{"compound": "zincblende InP", "system": "complex formed by a tin atom occupying an indium lattice site and a beryllium atom occupying an indium lattice site (SnIn–BeIn)", "method": "hybrid DFT (HSE06)", "pair binding energy for EF at the VBM (positive = bound) [eV]": 0.28, "pair binding energy for EF at midgap (positive = bound) [eV]": 0.28, "pair binding energy for EF at the CBM (positive = bound) [eV]": 0.28, "pair binding energy for neutral defects (positive = bound) [eV]": 1.63}
{"compound": "m-ZrO2", "system": "complex formed by a titanium atom occupying a zirconium lattice site and a fluorine atom occupying an oxygen lattice site (TiZr–FO)", "method": "hybrid DFT (HSE06)", "pair binding energy for EF at midgap (positive = bound) [eV]": 0.11, "pair binding energy for EF at the CBM (positive = bound) [eV]": 0.60, "pair binding energy for neutral defects (positive = bound) [eV]": 1.80}
{"compound": "orthorhombic HfO2", "space_group": "Pca21", "system": "complex formed by an yttrium atom occupying a hafnium lattice site and a fluorine atom occupying an oxygen lattice site (YHf–FO)", "method": "PBE0", "pair binding energy for F_O^• + Y_Hf^× → (F_O-Y_Hf)^• (positive = bound) [eV]": 0.28, "pair binding energy for F_O^• + Y_Hf′ → (F_O-Y_Hf)^× (positive = bound) [eV]": 0.43}
{"compound": "wurtzite GaN", "space_group": "P63mc", "system": "complex formed by the nitrogen vacancy and a carbon atom occupying a nitrogen lattice site (VN–CN)", "method": "hybrid DFT (HSE06)", "pair binding energy for EF at midgap (positive = bound) [eV]": 0.64, "pair binding energy for EF at the CBM (positive = bound) [eV]": 0.54, "pair binding energy for neutral defects (positive = bound) [eV]": 2.94}
{"compound": "h-BN", "system": "complex formed by the nitrogen vacancy and a boron-on-nitrogen antisite defect (VN–BN)", "method": "hybrid DFT (HSE06)", "remark": "B_N(+1) may not be converged", "pair binding energy for EF at the VBM (positive = bound) [eV]": 0.23}
{"compound": "InGaZnO4", "space_group": "P2/m", "system": "Al on Zn's site next to Al on Zn's site, an ordered alloy", "method": "hybrid DFT (HSE06)", "pair binding energy for EF at the VBM (positive = bound) [eV]": -0.44, "pair binding energy for EF at midgap (positive = bound) [eV]": -0.44, "pair binding energy for EF at the CBM (positive = bound) [eV]": -0.44, "pair binding energy for neutral defects (positive = bound) [eV]": -0.44}
{"compound": "HfZrO4", "space_group": "Pc", "system": "Ga on Hf's site next to Sc on Hf's site, an ordered alloy", "method": "hybrid DFT (HSE06)", "remark": "the host may rearrange around Ga_Hf–Sc_Hf(0)", "pair binding energy for neutral defects (positive = bound) [eV]": 0.89}
{"compound": "cuprite (Cu2O)", "system": "complex formed by a zinc atom occupying a copper lattice site and a sodium atom occupying a copper lattice site (ZnCu–NaCu)", "method": "hybrid DFT (HSE06)", "pair binding energy for EF at the VBM (positive = bound) [eV]": 0.15, "pair binding energy for EF at midgap (positive = bound) [eV]": 0.15, "pair binding energy for EF at the CBM (positive = bound) [eV]": 0.36, "pair binding energy for neutral defects (positive = bound) [eV]": 0.15}